First-principles data

Task: estimate the LDA result for C12H10Se2 in P21/c (remark: doubtful: it includes the strain energy of another functional's geometry).
Answer: formation energy 0.22 eV/atom

Q: What does PET-OMat-S (machine-learned potential) give for PtNiCu$_3$Al$_5$ in Cm?
A: The formation energy is -0.46 eV/atom.

Task: estimate the r2SCAN-L result for Rb$_2$Cu$_6$SnGe in R3m (remark: doubtful: it includes the strain energy of another functional's geometry).
Answer: formation energy 0.15 eV/atom

Task: estimate the PET-OMAD-S (machine-learned potential) result for YCuSe2 in C2/m.
Answer: formation energy -1.25 eV/atom

Q: What does r2SCAN give for Mg$_2$ZnCdO$_4$ in P1 (P1 order)?
A: The formation energy is -2.16 eV/atom.

Task: estimate the r2SCAN result for BiHfCa2O6 in #14 (remark: doubtful: it includes the strain energy of another functional's geometry).
Answer: formation energy -2.83 eV/atom

Task: estimate the HSE06 result for Ti$_7$Pb$_4$ in R$\bar{3}$m (remark: doubtful: it includes the strain energy of another functional's geometry).
Answer: formation energy -0.08 eV/atom

Q: What does r2SCAN give for HgMoF$_6$ in P6$_3$/mmc?
A: The formation energy is -2.30 eV/atom.

Q: What does r2SCAN+D3(BJ) give for C$_{10}$H$_{10}$O$_4$Te$_2$ in P$\bar{1}$?
A: The formation energy is -0.31 eV/atom.

Task: estimate the PBEsol result for Au$_2$GeSe$_3$ in Cc.
Answer: formation energy -0.07 eV/atom

Q: What does r2SCAN give for Hf2Zr2S7Se in P3m1 (remark: doubtful: it includes the strain energy of another functional's geometry)?
A: The formation energy is -1.79 eV/atom.

Q: What does MACE-MPA-0 (machine-learned potential) give for Ca$_2$RuAg$_3$O$_6$ in C2/m?
A: The formation energy is -1.49 eV/atom.

Q: What does r2SCAN give for SnZn2F6 in P-62m?
A: The formation energy is -2.41 eV/atom.

Q: What does PBEsol give for Ca3CePd4 in P4/mmm?
A: The formation energy is -0.60 eV/atom.

Task: estimate the r2SCAN result for Co3Al2 in R-3m (remark: doubtful: it includes the strain energy of another functional's geometry).
Answer: formation energy -0.19 eV/atom

Q: What does LDA give for AgInBi in R3m (remark: doubtful: it includes the strain energy of another functional's geometry)?
A: The formation energy is 0.15 eV/atom.